DFT results

adsorbed CH3CHCH2 on Rh(100) was studied in detailed balance with unit sticking on r²SCAN+rVV10//rev-vdW-DF2 (remark: the same calculation in rev-vdW-DF2 missed its lab check on binding energies), where its log10(k_des/s⁻¹) at 200 °C equals -0.9, its log10(k_des/s⁻¹) at 300 °C equals 2.2 and its log10(k_des/s⁻¹) at 400 °C equals 4.3.
Within detailed balance with unit sticking on optB88-vdW//rev-vdW-DF2, Al(CH3CH(CH2)CH3)2(CH2CHCH2) adsorbed at the Al termination of NiAl(100) (remark: the same calculation in rev-vdW-DF2 missed its lab check on binding energies) is found to have a log10(k_des/s⁻¹) at 200 °C of -14.8, a log10(k_des/s⁻¹) at 300 °C of -8.8 and a log10(k_des/s⁻¹) at 400 °C of -4.6.
adsorbed CH3NH2 on Al-terminated Ni2Al3(10-11) was studied in detailed balance with unit sticking on RPBE//rev-vdW-DF2 (remark: the same calculation in rev-vdW-DF2 missed its lab check on binding energies), where its log10(k_des/s⁻¹) at 200 °C equals 8.9, its log10(k_des/s⁻¹) at 300 °C equals 10.1 and its log10(k_des/s⁻¹) at 400 °C equals 11.0.